Task: estimate the r²SCAN result for GaAuS<sub>2</sub> in I-42d (remark: without LO-TO splitting).
Answer: highest optical phonon frequency at Γ 354 cm⁻¹

Task: estimate the MACE-MPA-0 (machine-learned potential) result for VRb<sub>2</sub>Cl<sub>3</sub>F in Immm (remark: not the ground state; without LO-TO splitting).
Answer: highest optical phonon frequency at Γ 326 cm⁻¹